Computed values

Q: What does r2SCAN+SOC give for C12H13N3O (space group P-1)?
A: The valence-band spin splitting is 0.00 meV, the α (VB spin splitting) is 0.00 eV Å, the energy separation of the spin-split conduction bands is 0.00 meV and the k-linear conduction-band spin-splitting coefficient is 0.00 eV Å.

Task: estimate the r2SCAN+SOC result for P (space group P-3m1, trigonal).
Answer: valence-band spin splitting 0.00 meV, α (VB spin splitting) 0.00 eV Å, energy separation of the spin-split conduction bands 0.00 meV and k-linear conduction-band spin-splitting coefficient 0.00 eV Å

Task: estimate the r2SCAN+SOC result for K₂NaPaBr₈ (space group P2/m, monoclinic).
Answer: valence-band spin splitting 0.00 meV, α (VB spin splitting) 0.00 eV Å, energy separation of the spin-split conduction bands 0.00 meV and k-linear conduction-band spin-splitting coefficient 0.00 eV Å

Task: estimate the r2SCAN+SOC result for Ag₂Se₂O₇ (space group P2₁/c, monoclinic).
Answer: valence-band spin splitting 0.00 meV, α (VB spin splitting) 0.00 eV Å, energy separation of the spin-split conduction bands 0.00 meV and k-linear conduction-band spin-splitting coefficient 0.00 eV Å

Q: What does r2SCAN+SOC give for KAsBr₄ (space group C2/c, monoclinic)?
A: The valence-band spin splitting is 0.00 meV, the α (VB spin splitting) is 0.00 eV Å, the energy separation of the spin-split conduction bands is 0.00 meV and the k-linear conduction-band spin-splitting coefficient is 0.00 eV Å.

Q: What does r2SCAN+SOC give for Cs₃KIn₂Cl₆ (space group C2/m, monoclinic)?
A: The valence-band spin splitting is 0.00 meV, the α (VB spin splitting) is 0.00 eV Å, the energy separation of the spin-split conduction bands is 0.00 meV and the k-linear conduction-band spin-splitting coefficient is 0.00 eV Å.

Task: estimate the r2SCAN+SOC result for C₄H₁₂O₃Si (space group P2₁/c, monoclinic).
Answer: valence-band spin splitting 0.00 meV, α (VB spin splitting) 0.00 eV Å, energy separation of the spin-split conduction bands 0.00 meV and k-linear conduction-band spin-splitting coefficient 0.00 eV Å

Task: estimate the r2SCAN+SOC result for PbCdGeO₅ (space group C2/c, monoclinic).
Answer: valence-band spin splitting 0.00 meV, α (VB spin splitting) 0.00 eV Å, energy separation of the spin-split conduction bands 0.00 meV and k-linear conduction-band spin-splitting coefficient 0.00 eV Å

Q: What does r2SCAN+SOC give for Sr₂Pb(OH)₈ (space group P2₁/c, monoclinic)?
A: The valence-band spin splitting is 0.00 meV, the α (VB spin splitting) is 0.00 eV Å, the energy separation of the spin-split conduction bands is 0.00 meV and the k-linear conduction-band spin-splitting coefficient is 0.00 eV Å.

Task: estimate the r2SCAN+SOC result for Rb₂SnF₆ (space group P-3m1, trigonal).
Answer: valence-band spin splitting 0.00 meV, α (VB spin splitting) 0.00 eV Å, energy separation of the spin-split conduction bands 0.00 meV and k-linear conduction-band spin-splitting coefficient 0.00 eV Å

Q: What does r2SCAN+SOC give for InBr₂ (space group Pnna, orthorhombic)?
A: The valence-band spin splitting is 0.00 meV, the α (VB spin splitting) is 0.00 eV Å, the energy separation of the spin-split conduction bands is 0.00 meV and the k-linear conduction-band spin-splitting coefficient is 0.00 eV Å.

Q: What does r2SCAN+SOC give for HfSn(BO₃)₂ (space group R-3, rhombohedral)?
A: The valence-band spin splitting is 0.00 meV, the α (VB spin splitting) is 0.00 eV Å, the energy separation of the spin-split conduction bands is 0.00 meV and the k-linear conduction-band spin-splitting coefficient is 0.00 eV Å.